Simulation summary

| crystal | system | theory | remark | log10(k_Eyring/s⁻¹) per bond at 80 °C with 1 mol/L etchant |
|---|---|---|---|---|
| aqueous cleavage of the Si-O bond of Si(CH2Cl)(OH)2-OSiH3 (a cluster model of a low-k film or a silane's monolayer) by HF2⁻ | microsolvated by 3 extra waters, 1 mol/L etchant, associative route | r2SCAN-D4/SMD//B3LYP-D4 | this method missed its lab check; the change with temperature is unreliable | 3.9 |
| the aqueous cleavage of the Si-O bond of Si(OSiH3)2(OH)-OSiH3 (a cluster model of SiO2) by F⁻ | 3 further explicit waters, etchant at 1 mol/L, associative path | DLPNO-CCSD(T)/CBS//B3LYP-D4 plus ωB97M-V/SMD solvation | this method missed its lab check; the change with temperature is unreliable | -1.2 |